Simulation summary

reaction Al(CH3CH(CH2)CH3)2(CH3)* → Al(CH3CH(CH2)CH3)2* + CH3* on Al-terminated Al3Ta(110)
functional: r²SCAN+rVV10//rev-vdW-DF2
remark: this method puts whole depositions too far uphill; a bond is so stretched that an adsorbate may be little more than its pieces
reaction energy at infinite separation of the adsorbed species: 0.34 eV

amorphous HfO2 network, one Ar atom, most stable location in one simulation box, center-to-nearest-atom distance in undisturbed glass: 1.68 Å, shortest contact: Ar···O 2.62 Å
functional: PBE0-D3(BJ) on r²SCAN+rVV10 geometries
remark: not checked against measurements; a learned potential made the glass; bonds of the glass change
insertion energy (from the gas phase, negative when bound): 1.68 eV

germanium, diffusion of the Se_Ge-V_Ge complex, path: the lowest for long-range travel, charge -2
functional: HSE06
remark: the same calculation in r2SCAN missed its lab check
lowest principal value of the migration dipole tensor, P_saddle − ⟨P_ground⟩ with the ground state averaged over its orientations (positive when it dilates the lattice): -5.0 eV
middle eigenvalue of ΔP = P_saddle − ⟨P_ground state⟩, with ⟨ ⟩ the average over orientations (positive for lattice expansion): -0.7 eV
ΔP_max, largest principal elastic dipole of the transition state after subtracting the orientation-averaged ground-state dipole (positive for dilatation of the crystal): 1.6 eV

CH3CH2CH2CH3(ads) → CH3CH2CH2CH2(ads) + H(ads) on the Mo(110) surface
functional: rev-vdW-DF2
remark: this method missed its lab check
reaction barrier measured from the adsorbed reactant: 0.71 eV
transition-state energy relative to the gas-phase reactant: 0.23 eV

the reaction acac* + CH3CH2OH* → Hacac* + CH3CH2O* on Ru(0001), Hacac: acetylacetone (enol), acac: acetylacetonate
functional: RPBE//rev-vdW-DF2
E_a relative to separately adsorbed reactants: 0.21 eV

3C-silicon carbide [F-43m], V_C-V_Si pair, 3C polytype, charge 0, spin 1, about C3v symmetry, nucleus: Si with 4 C at 1.83 to 1.91 Å, 1.83 Å from the atom with the most spin, mean of 6 alike
functional: DD-PBE0 on HSE06 geometries
remark: the isotropic part lacks core polarization
²⁹Si isotropic hf coupling (A_xx + A_yy + A_zz)/3: 9.45 MHz
b(²⁹Si) (A∥ = a + 2b): -0.51 MHz

Be-doped InGaZnO4 (R3m, 11.1% of Zn sites substituted, 1.4×10²¹ cm⁻³), Ga and Zn on separate crystal planes, periodically arranged neutral dopants, cell fixed to the undoped r2SCAN one, spin-orbit interaction omitted
functional: LAK on r²SCAN geometries
remark: not checked against measurements
ratio of doped to pristine conduction band velocity where E_F would lie with one electron per dopant, corrected for the array's zone folding: 0.99
unfolded conduction band (CB) weight at the Fermi level for an electron density equal to the dopant density: 98 %
contribution of beryllium orbitals to the conduction band at the hypothetical Fermi surface for one electron per dopant: 0.3 %
site-projected conduction-band weight (replaced atom, before doping, at the level reached with one electron per dopant): 0.9 %

ZrO2:Y,Nb (6.25 and 6.25 cat%, respectively) in the monoclinic P21/c phase, relaxed lattice parameters and positions (zero stress), one Zr28Y2Nb2O64 SQS, no configurational averaging
functional: r²SCAN+rVV10
density (ρ): 5.825 g/cm3
effective polar optical phonon frequency: 341 cm^-1

shorted PbTiO3-based FeCAP (P4mm phase, (001) orientation) with Pt(001) electrodes, 17 cation planes thick, ending in TiO2, fcc Pt strained to fit the film, abrupt single-domain model, with Hf in place of all the outermost cations at its top interface, polarized toward the top interface, planes counted from the interface that the polarization points away from
functional: r²SCAN+rVV10
remark: not checked against measurements
average cation Bader charge in cation layer 7: 2.28 e
average cation Bader charge in cation layer 8: 1.42 e
average cation Bader charge in cation layer 9: 2.28 e
average cation Bader charge in cation layer 10: 1.42 e
average cation Bader charge in cation layer 11: 2.28 e
average cation Bader charge in cation layer 12: 1.42 e

silicon (111) surface, fully chlorine-terminated with one Cl per top Si atom, after adsorbing 10.4 Cl per nm², removal of one surface atom as SiCl2(g), surface unit cell of 1.15 nm²
functional: HSE06//r²SCAN+rVV10
remark: not checked against measurements; a rebuilt layer, which a real surface needn't reach; an upper bound
removal energy at the easiest site found, with any ligands taken from the surface: 3.11 eV

organosilicate glass (SiCOH) with CH3/Si = 2/3 (Si27C18O45H54 model), one CO2 molecule, TS geometry at one supercell's bottleneck, centred 1.95 Å from the nearest atom of the empty host, with a closest O–H contact of 2.27 Å
functional: r²SCAN+rVV10
remark: the glass is a bond-switching model
harmonic wavenumber ν̃ of the highest-frequency guest mode in a rigid glass matrix: 2420 cm^-1
guest harm. vib. freq. (2nd highest, glass fixed): 1360 cm^-1
3rd highest harmonic eigenfrequency of the guest with the glass immobilised: 640 cm^-1
harmonic wavenumber ν̃ of the 4th highest guest mode in a rigid glass matrix: 630 cm^-1
harmonic wavenumber ν̃ of the 5th highest guest mode in a rigid glass matrix: 150 cm^-1
harmonic wavenumber ν̃ of the 6th highest guest mode in a rigid glass matrix: 100 cm^-1

rutile TiO2, (110) film at +1% biaxial strain, space group Imma
functional: PBEsol
remark: not checked against measurements
ΔE_strain relative to the unstrained structure: 8.3 meV per formula unit
½(σ_11 + σ_22) in the film plane (positive when tensile): 4.2 GPa

pair of neutral Zn and As atoms in vacuum, lowest electronic state found, relative to the separated-atom limit
functional: scalar-relativistic r²SCAN
remark: not checked against measurements
two-body interaction energy at 1.2 Å separation: 39.81 eV
two-body interaction energy at 1.3 Å separation: 25.31 eV
two-body interaction energy at 1.4 Å separation: 16.05 eV
two-body interaction energy at 1.5 Å separation: 10.04 eV
two-body interaction energy at 1.6 Å separation: 6.117 eV
two-body interaction energy at 1.8 Å separation: 1.936 eV

alpha-alumina, Ir_Al, neutral point defects, number density 1·10²⁰ cm⁻³
functional: PBEsol (partly with r²SCAN force constants) + T-matrix and Boltzmann transport
remark: the same calculation in r2SCAN missed its lab check
300 K lattice thermal conductivity k_⊥c: 24.0 W/(m·K)
lattice contribution to the thermal conductivity in the c direction at 300 K: 24.0 W/(m·K)

bare TiN(100) surface, bis(tert-butylimido)bis(dimethylamido)molybdenum adsorbed on a full inhibitor layer of ethanol (bound by EtOH → C2H5O* + ½ H2; 6.7 per nm²), less one molecule per cell,, 1.78 nm² surface unit cell
functional: rev-vdW-DF2//r²SCAN+rVV10
remark: not checked against measurements
adsorption energy of the intact molecule, negative when bound: -0.56 eV

pair of neutral Pt and Au atoms in vacuum, lowest electronic state found, unrestricted calculation
functional: scalar-relativistic CCSD(T)
remark: unlike r2SCAN's
net number of unpaired electrons at 1.3 Å: 3

O-Ru(CO)3(tmm·H)* on amorphous Ta2O5 (4.7 OH nm⁻²) formed by chemisorption of Ru(tmm)(CO)3 at a surface O-H site, reaction Ru(CO)3(tmm·H)* + H2 → RuH(CO)3(tmm·H)* + H* (with that H on an atom that held the fragment, and then RuC7H8O3 leaves to the gas), supercell area 1.27 nm², p_gas = 10 Pa
functional: transition-state theory on optB88-vdW//r²SCAN+rVV10
remark: not checked against measurements; an upper limit; one patch of a glass that a learned potential made; the slab has a lower form
log₁₀ of the net reaction rate per surface site (s⁻¹) at 150 °C, side reactions ignored: -6.2
log₁₀ of the net reaction rate per surface site (s⁻¹) at 250 °C, side reactions ignored: -4.3
log₁₀ of the net reaction rate per surface site (s⁻¹) at 350 °C, side reactions ignored: -3.0
log₁₀ of the net reaction rate per surface site (s⁻¹) at 450 °C, side reactions ignored: -2.0

orthorhombic disilicon dinitride oxide [Cmc21], V_Si-H_i pair, charge -2, spin 1/2, about C1 symmetry, nucleus: N with 2 Si at 1.62 to 1.63 Å, 3.09 Å from the atom with the most spin
functional: r²SCAN on HSE06 geometries
remark: in a test radical the isotropic part was over 25% off the all-electron value
isotropic ¹⁴N hfcc: 15.0 MHz
¹⁴N anisotropic hyperfine constant b (A∥ = a + 2b): 2.82 MHz

amorphous form of InGaZnO4, O atom (bonded to 2 In and 1 Ga; to 2 In, 1 Ga and 1 Zn without the defect; 3.75 Å from the defect) at interstitial H (charge -1; as H on metal; nearest metals Ga at 1.6 Å, Zn at 2.0 Å, Ga at 2.8 Å, In at 3.0 Å and Ga at 3.3 Å)
functional: LAK on r²SCAN geometries
remark: such values missed their lab check; a learned potential made the glass; usually not the lowest form at this charge; includes a lasting rearrangement of the glass
¹⁷O quadrupole coupling constant (C_Q): 4.60 MHz

cubic tantalum nitride [Fm-3m], (110)[1-10] shear loading, all other σ_ij = 0
functional: r2SCAN
remark: in r2SCAN the structure is unstable, or nearly so, even before it's strained
strain normal to the shear plane at 14% shear strain: 7.4 %
strain normal to the shear plane at 17.5% shear strain: 15.5 %

amorphous oxide of Ga and Zn in the atomic ratio 5:1, O atom (bonded to 3 Ga; 2.91 Å from the defect) at an O vacancy holding one H (charge -1; as H on metal; the missing O was bonded to 3 Ga; nearest metals Ga at 1.5 Å, Ga at 1.7 Å, Ga at 1.9 Å, Ga at 3.3 Å and Ga at 3.5 Å)
functional: HSE06 on r²SCAN geometries
remark: such values missed their lab check; a learned potential made the glass; metals trap two of the electrons, and in HSE06 such forms are almost never as stable as charge +1
¹⁷O quadrupole coupling constant (C_Q): 5.19 MHz

transition state for the gas-phase silylation reaction PtCl2(CO)2 + SiH2Cl2 → Pt(SiHCl2)Cl(CO)2 + HCl, elementary reaction 1 of 2 in the spin-singlet route
functional: ωB97X-D3(BJ)
platinum–chlorine distance for the bond that the reaction cleaves: 2.43 Å
Mayer bond order (MBO) of the Pt–Cl bond cleaved during the reaction: 0.67
hydrogen–silicon distance for the bond that the reaction cleaves: 1.62 Å
Mayer bond order (MBO) of the H–Si bond cleaved during the reaction: 0.67
d(Pt–Si) for the bond formed by the reaction: 2.60 Å
Mayer bond order of the new Pt–Si bond made by the reaction: 0.31

amorphous In-Ga-Zn oxide (In:Ga:Zn = 2:1:1), O atom (bonded to 1 In and 2 Ga; 3.89 Å from the defect) at an O vacancy holding one H (charge +1; as H on metal; the missing O was bonded to 1 In, 1 Ga and 1 Zn; nearest metals Ga at 1.8 Å, In at 2.3 Å, Zn at 2.6 Å, Ga at 3.3 Å and Zn at 3.5 Å)
functional: HSE06 on r²SCAN geometries
remark: such values missed their lab check; a learned potential made the glass
¹⁷O quadrupole coupling constant (C_Q): 5.29 MHz

bare α-quartz SiO2(0001), closed by siloxane bridges, band of the antisymmetric C-H stretch of CH2 bonded to C and N (the higher in wavenumber of 2 such; one mode per cell) at the reacting site after the step Hf(NEtMe)4 → Hf(NEtMe)3* + NEtMe*, 1.4 nm² supercell
functional: r²SCAN+rVV10
remark: not checked against measurements; the product may have lower forms
per-cell infrared absorption intensity for light polarized normal to the surface: 1.9 km/mol

a shorted capacitor of wurtzite Al0.67Sc0.33N (0001) between TiN(001) electrodes, 8 cation planes thick, ordered alloy with zigzag chains of the rarer cation, rock-salt TiN strained to fit the film, abrupt single-domain model
functional: r²SCAN+rVV10
remark: not checked against measurements; the electrode is strained by up to 5.6%; a band edge is near the Fermi level in r2SCAN+rVV10, so carriers may spill into the film
out-of-plane electric field E_z inside the film (negative if antiparallel to P): -6.1 MV/cm

β-Si3N4(0001) surface with 6.0 NH2 and 6.0 NH groups per nm², Cl atom (in Cl2HSi; bonded to Si; one of 2 alike) of the adsorbed product of the step N-H* + SiHCl3 → N-SiHCl2* + HCl, adsorbed at an areal density of 0.67/nm²
functional: PBEsol ΔSCF on r²SCAN+rVV10 geometries
remark: not checked against measurements; the product may have lower forms
Cl 2p3/2 core-level shift (CLS) from the line of Cl bound to Si in gas-phase SiHCl3: -2.40 eV

gaseous Ni(OMe)2, name: dimethoxonickel
functional: binary-encounter-Bethe (BEB) theory on Hartree-Fock orbitals with an ωB97M-V threshold
remark: not checked against measurements; its ionization threshold is unsure; Hartree-Fock's electronic state may differ from DFT's
total electron-impact ionization cross section at 70 eV: 11.0 Å²
total electron-impact ionization cross section at 100 eV: 11.2 Å²
total electron-impact ionization cross section at 200 eV: 9.72 Å²
total electron-impact ionization cross section at 500 eV: 6.22 Å²
total electron-impact ionization cross section at 1000 eV: 3.93 Å²

one Mo adatom on defective free-standing monolayer 1T-PtSe2 (one Pt vacancy), landing site when arriving from above
functional: r²SCAN+rVV10
Q_B(Mo): 0.93 e
m_Hirshfeld(Mo): 2.99 Bohr magnetons
net magnetic moment (spin): 4 Bohr magnetons
nearest-neighbor Mo–Se distance: 2.42 Å
nearest-neighbor Mo–Pt distance: 2.69 Å

dissociative attachment process e + SiF2(SH) → F⁻ + SiF(SH) in the gas phase
functional: CCSD(T)//ωB97X-D3(BJ)
remark: not checked against measurements
thermochemical threshold at 0 K: 1.28 eV

brookite TiO2 with 4 Al for Ti and 2 O vacancies in 16 formula units, lowest-energy config. found, stress = 0, SG P-1
functional: r²SCAN+rVV10
remark: not checked against measurements; the brookite cell's phonons weren't tested
shortest cell length: 5.094 Å
second-longest lattice constant: 5.451 Å
maximum cell edge length, max(a, b, c): 9.225 Å
unit-cell volume per formula unit (V/Z): 32.00 Å³
maximum displacement from an ideal lattice site: 1.21 Å

pair of neutral Zr and Sb atoms in vacuum, b = 0 trajectory on the lowest electronic state found, as a function of relative translational energy
functional: scalar-relativistic ωB97M-V
remark: not checked against measurements
turning-point distance for a collision energy of 1000 eV: 0.702 Å
turning-point distance for a collision energy of 3000 eV: 0.4967 Å

pair of neutral Zr and Ta atoms in vacuum, lowest electronic state found, relative to the separated-atom limit
functional: scalar-relativistic MP2
remark: not checked against measurements
two-body interaction energy at 0.9 Å separation: 352.9 eV
two-body interaction energy at 1 Å separation: 213.5 eV